First-principles data

Calculations on near-interfacial V_O defect with one S atom added, a-HfO2 on a-In2O3 (6.5 Å from interface 1 on the amorphous In2O3 side) with HSE06 (remark: one site in one model) yield a total spin magnetisation in charge state +2 of 0.00 Bohr magnetons, a shortest bond length of the S atom, to O, charge state +2 of 1.680 Å and an atomic charge of S in the intrinsic atomic orbital basis, charge state +2 of 0.17 e.

Calculations on an N vacancy with added H near the interface of Si3N4 on the polar faces of GaN (1.4 Å into the GaN from interface 1, the Ga face, (0001), of GaN against Si3N4) with HSE06 (remark: one site in one model; the passivant doesn't stay bonded at the defect; the defect moves or rebonds away from this site; its depth differs with its charge) yield a total spin magnetisation in charge state -1 of 1 Bohr magnetons, a shortest bond length of the H atom, to N, charge state -1 of 1.025 Å, an atomic charge of H in the intrinsic atomic orbital basis, charge state -1 of 0.32 e and a peak single-atom spin from Hirshfeld population analysis, on Ga, in the -1 charge state of 0.25 Bohr magnetons.

Calculations on interstitial H near the interface of Si3N4 on the polar faces of Al0.25Ga0.75N (5.7 Å into the amorphous Si3N4 from interface 2, the N face, (000-1), of Al0.25Ga0.75N against Si3N4, bonded to 1 N at charge +1, bonded to 1 Si at charge -1) with HSE06 (remark: one site in one model; its rebonding leaves an atom further out short of a bond; the H stays a proton, with its electrons on the stack's own atoms) yield a total spin magnetisation in charge state 0 of 1 Bohr magnetons, a shortest bond length of the H atom, to N, charge state 0 of 1.013 Å, an atomic charge of H in the intrinsic atomic orbital basis, charge state 0 of 0.29 e and a peak single-atom spin from Hirshfeld population analysis, on Si, in the 0 charge state of 0.47 Bohr magnetons.

With HSE06, we obtain for an O vacancy near the interface between monoclinic ZrO2(001) and amorphous SiO2, ZrO2 on top (3.5 Å from interface 2 in a-SiO2, coordinated by 2 Si) (remark: one site in one model) a total spin magnetisation in charge state 0 of 0.00 Bohr magnetons and a d(Si–Si), shortest across the vacancy in the 0 charge state of 2.31 Å.

With HSE06, we obtain for an O vacancy with added NH near the interface of amorphous Al2O3 on amorphous InGaZnO4 (0.4 Å into the amorphous Al2O3 from interface 2) (remark: one site in one model; the passivant doesn't stay bonded at the defect) a total spin magnetisation in charge state +5 of 1 Bohr magnetons and a peak single-atom spin from Hirshfeld population analysis, on N, in the +5 charge state of 0.52 Bohr magnetons.

Calculations on O_i near the a-HfO2/a-SiO2 interface (a-HfO2, 1.0 Å from interface 2, neighbours 2 Hf + 1 O at q = +2, 2 Hf + 1 Si at q = -2) with HSE06 (remark: one site in one model) yield a total spin magnetisation in charge state +1 of 1 Bohr magnetons, a d_min of the O atom (bond to O, q = +1) of 1.444 Å, an atomic charge of O in the intrinsic atomic orbital basis, charge state +1 of -0.41 e and a peak single-atom spin from Hirshfeld population analysis, on O, in the +1 charge state of 0.56 Bohr magnetons.

With HSE06, we obtain for oxygen vacancy near the a-Y2O3/a-SiO2 interface (3.0 Å from interface 1 in a-SiO2, coordinated by 2 Si) (remark: one site in one model) a total spin magnetisation in charge state +1 of 1 Bohr magnetons, a d(Si–Si), shortest across the vacancy in the +1 charge state of 2.69 Å and a peak single-atom spin from Hirshfeld population analysis, on Si, in the +1 charge state of 0.29 Bohr magnetons.

Calculations on V_Ga near the interface of SiO2 on the polar faces of Al0.25Ga0.75N (5.8 Å into the Al0.25Ga0.75N from interface 1, the metal face, (0001), of Al0.25Ga0.75N against SiO2, site bonded to 4 N) with HSE06 (remark: one site in one model) yield a total spin magnetisation in charge state -2 of 1 Bohr magnetons, a d(N–N), shortest across the vacancy in the -2 charge state of 3.50 Å and a peak single-atom spin from Hirshfeld population analysis, on N, in the -2 charge state of 0.75 Bohr magnetons.

Calculations on interstitial C near the interface of Al2O3 on 4H-SiC(0001) (5.4 Å into the 4H-SiC from interface 2, the C face, (000-1), of 4H-SiC against Al2O3, bonded to 1 C + 2 Si at charge +2, bonded to 4 Si at charge -2) with HSE06 (remark: one site in one model; its depth differs with its charge) yield a total spin magnetisation in charge state +2 of 0.00 Bohr magnetons, a d_min of the C atom (bond to C, q = +2) of 1.257 Å and an atomic charge of C in the intrinsic atomic orbital basis, charge state +2 of -0.34 e.

With HSE06+D3(BJ), we obtain for an O vacancy near the interface of amorphous Al2O3 on one-layer MoS2 (4.8 Å from interface 2 in a-Al2O3, coordinated by 3 Al) (remark: one site in one model) a total spin magnetisation in charge state +2 of 0.00 Bohr magnetons and a d(Al–Al), shortest across the vacancy in the +2 charge state of 3.17 Å.

With HSE06, we obtain for a Ge3≡Ge• dangling bond near the SiO2/Ge(001) interface (located in Ge, interface 2 at a distance of 1.0 Å) (remark: one site in one model) a total spin magnetisation in charge state 0 of 1 Bohr magnetons, a d_min of the Ge atom (bond to Ge, q = 0) of 2.453 Å, an atomic charge of Ge in the intrinsic atomic orbital basis, charge state 0 of 0.09 e and a peak single-atom spin from Hirshfeld population analysis, on Ge, in the 0 charge state of 0.51 Bohr magnetons.

Calculations on Zn on the Si site near the a-SiO2/a-InGaZnO4 heterointerface (interface model 2) (1.6 Å from interface 2 in a-SiO2, coordinated by 4 O) with HSE06 (remark: one site in one model) yield a total spin magnetisation in charge state +2 of 0.00 Bohr magnetons, a shortest bond length of the Zn atom, to O, charge state +2 of 1.784 Å and an atomic charge of Zn in the intrinsic atomic orbital basis, charge state +2 of 1.53 e.

With HSE06, we obtain for the N_O substitutional defect near the SiO2/GaN interface, polar-face model (2.0 Å into a-SiO2 from interface 2, N-face GaN(000-1)/a-SiO2, site bonded to 1 Ga and 1 Si) (remark: one site in one model) a total spin magnetisation in charge state +1 of 0.00 Bohr magnetons, a shortest bond length of the N atom, to O, charge state +1 of 1.478 Å and an atomic charge of N in the intrinsic atomic orbital basis, charge state +1 of -0.60 e.

Calculations on a single In impurity atom in glassy SiOₓ with x = 1.75 (net charge 0, mean of per-cell minimum-energy sites) with r2SCAN (remark: the glass is a bond-switching model) yield a total magnetisation of 1 Bohr magnetons.

Calculations on V_Si near the interface of coherently strained Si on Si0.75Ge0.25(001) (Si0.75Ge0.25 side of interface 1, depth 2.1 Å, 4 Si first neighbours) with HSE06 (remark: one site in one model) yield a total spin magnetisation in charge state -1 of 1 Bohr magnetons, a d(Si–Si), shortest across the vacancy in the -1 charge state of 2.77 Å and a peak single-atom spin from Hirshfeld population analysis, on Si, in the -1 charge state of 0.27 Bohr magnetons.

Calculations on Y_Mo–V_Te complex in free-standing monolayer 2H-MoTe2 with HSE06 (remark: may be a broken-symmetry spin state; such sites, shapes and spins missed their lab check) yield a net magnetic moment from spin at q = 0 of 1 Bohr magnetons, a net magnetic moment from spin at q = -1 of 0.0 Bohr magnetons and a net magnetic moment from spin at q = -2 of 1 Bohr magnetons.

With HSE06, we obtain for V_Si near the interface of Hf0.5Zr0.5O2 over SiO2 on Si(001) (at a depth of 7.2 Å in the Si from interface 1, between its upper (001) surface and SiO2, site bound to 4 Si) (remark: one site in one model) a total spin magnetisation in charge state +2 of 0.00 Bohr magnetons and a d(Si–Si), shortest across the vacancy in the +2 charge state of 3.71 Å.

With HSE06-D3(BJ) on r2SCAN+rVV10 geometries, we obtain for one NO molecule on free-standing monolayer 1H-MoS2 with a vacancy of one Mo and all its six S neighbours (in its physisorption well) (remark: the molecule can also react with the sheet) a total magnetization of 7 Bohr magnetons, a magnitude of the largest atomic moment opposing the main one, in its PAW sphere of 0.22 Bohr magnetons, a largest absolute atomic moment inside the PAW augmentation sphere of 1.11 Bohr magnetons and a theoretical electronic bandgap at the Gamma point (periodic sheet, 74 atoms) of 0.68 eV.

Calculations on interstitial H near the Si(001)/HfSiO4 interface (a-HfSiO4, 0.2 Å from interface 2 (bottom Si(001) face against HfSiO4), 1 O neighbours for q = +1, 1 Si neighbours for q = -1) with HSE06 (remark: one site in one model) yield a total spin magnetisation in charge state 0 of 1 Bohr magnetons, a shortest bond length of the H atom, to Si, charge state 0 of 1.479 Å, an atomic charge of H in the intrinsic atomic orbital basis, charge state 0 of -0.13 e and a peak single-atom spin from Hirshfeld population analysis, on Si, in the 0 charge state of 0.47 Bohr magnetons.

With HSE06, we obtain for an O vacancy near the interface of SiO2 on Si0.75Ge0.25(110) strained to Si (5.1 Å from interface 1 in a-SiO2, coordinated by 2 Si) (remark: one site in one model; the carrier is trapped on other atoms nearby; its rebonding leaves an atom further out short of a bond; the defect moves or rebonds away from this site) a total spin magnetisation in charge state +1 of 1 Bohr magnetons, a d(Si–Si), shortest across the vacancy in the +1 charge state of 3.03 Å and a peak single-atom spin from Hirshfeld population analysis, on Si, in the +1 charge state of 0.54 Bohr magnetons.

Calculations on a Ga vacancy near the interface of Al2SiO5 on GaN(0001) (6.1 Å into the GaN from interface 1, the Ga face, (0001), of GaN against Al2SiO5, at a site bonded to 4 N) with HSE06 (remark: one site in one model; the defect moves or rebonds away from this site) yield a total spin magnetisation in charge state +2 of 1 Bohr magnetons, a d(N–N), shortest across the vacancy in the +2 charge state of 1.43 Å and a peak single-atom spin from Hirshfeld population analysis, on N, in the +2 charge state of 0.59 Bohr magnetons.

Calculations on a near-interface oxygen interstitial in a-SiO2/ML-MoS2 (depth 7.8 Å in amorphous SiO2 measured from interface 2, bonds to 1 O and 1 Si in the 0 charge state and to 2 Si in the -2 state) with HSE06+D3(BJ) (remark: one site in one model) yield a total spin magnetisation in charge state -2 of 0.00 Bohr magnetons, a shortest bond length of the O atom, to Si, charge state -2 of 1.635 Å and an atomic charge of O in the intrinsic atomic orbital basis, charge state -2 of -0.92 e.

With HSE06, we obtain for a near-interface O vacancy in a-Al2O3/β-Ga2O3(-201) (3.3 Å into the β-Ga2O3 layer from interface 1, site with 3 gallium neighbours) (remark: one site in one model) a total spin magnetisation in charge state +2 of 0.00 Bohr magnetons and a d(Ga–Ga), shortest across the vacancy in the +2 charge state of 3.42 Å.

Calculations on substitutional In on an Hf site near the amorphous HfO2/amorphous In3GaZn2O8 interface (1.2 Å from interface 1 in a-HfO2, coordinated by 6 O) with HSE06 (remark: one site in one model) yield a total spin magnetisation in charge state 0 of 1 Bohr magnetons, a shortest bond length of the In atom, to O, charge state 0 of 2.048 Å, an atomic charge of In in the intrinsic atomic orbital basis, charge state 0 of 1.19 e and a peak single-atom spin from Hirshfeld population analysis, on O, in the 0 charge state of 0.82 Bohr magnetons.

Calculations on interstitial H near the SiO2/4H-SiC interfaces on both polar faces (model 3) (4.9 Å deep on the 4H-SiC side of interface 1, Si-face 4H-SiC(0001)/SiO2, 1 C + 1 Si bonds at q = +1, 3 Si bonds at q = -1) with HSE06 (remark: one site in one model) yield a total spin magnetisation in charge state 0 of 1 Bohr magnetons, an atomic charge of H in the intrinsic atomic orbital basis, charge state 0 of 0.01 e and a peak single-atom spin from Hirshfeld population analysis, on H, in the 0 charge state of 0.27 Bohr magnetons.

With HSE06, we obtain for (V_N + O) near the interface of GaN(0001) with overlying Al2O3 (distance from interface 2 0.9 Å, within GaN, (000-1) N-face in contact with Al2O3) (remark: one site in one model) a total spin magnetisation in charge state +1 of 0.00 Bohr magnetons, a shortest bond length of the O atom, to Ga, charge state +1 of 1.939 Å and an atomic charge of O in the intrinsic atomic orbital basis, charge state +1 of -0.73 e.

Calculations on a V_As–2H complex near the Al2O3/As-terminated In0.5Ga0.5As(001) interface (depth 1.1 Å in the In0.5Ga0.5As, upper As-terminated (001) face against Al2O3, interface 1) with HSE06 (remark: one site in one model) yield a total spin magnetisation in charge state -1 of 0.00 Bohr magnetons.

With HSE06, we obtain for Hf on Si's site near the interface of HfO2 on Si(001) (8.1 Å into the Si from interface 2, the lower (001) face of Si against HfO2, at a site bonded to 4 Si) (remark: one site in one model; its depth differs with its charge) a total spin magnetisation in charge state +2 of 0.00 Bohr magnetons, a shortest bond length of the Hf atom, to Si, charge state +2 of 2.565 Å and an atomic charge of Hf in the intrinsic atomic orbital basis, charge state +2 of 0.54 e.

With HSE06, we obtain for oxygen vacancy near the a-La2O3/a-HfO2 interface (4.9 Å from interface 1 in a-La2O3, coordinated by 4 La) (remark: one site in one model) a total spin magnetisation in charge state 0 of 0.00 Bohr magnetons, a d(La–La), shortest across the vacancy in the 0 charge state of 3.78 Å and a peak single-atom spin from Hirshfeld population analysis, on La, in the 0 charge state of -0.09 Bohr magnetons.

Calculations on substitutional Si on the S site in freestanding GaS monolayer with HSE06 (remark: such sites, shapes and spins missed their lab check) yield a net magnetic moment from spin at q = 0 of 0.0 Bohr magnetons, a d(Si–S) to the nearest neighbour at q = 0 of 2.29 Å, a net Bader charge of Si in the 0 charge state of 0.18 e, a net magnetic moment from spin at q = -1 of 1 Bohr magnetons, a d(Si–Ga) to the nearest neighbour at q = -1 of 2.35 Å and a net Bader charge of Si in the -1 charge state of -0.20 e.

With r2SCAN, we obtain for a single Co impurity atom in glassy SiOₓ with x = 1.5 (charge state +1, averaged over cells) (remark: the glass is a bond-switching model) a saddle-point net spin moment for migration of 1 Bohr magnetons, a Co nearest-neighbor distance at the top of the migration barrier of 1.96 Å and a strain energy of the glass at the transition state of migration of 1.78 eV.

With RPBE-D3(0) on r2SCAN+rVV10 geometries, we obtain for a single Cl atom on free-standing single-layer 1H-WS2 with a monovacancy in the upper S plane (arriving from the lower side, at its landing site) a total magnetization of 1 Bohr magnetons.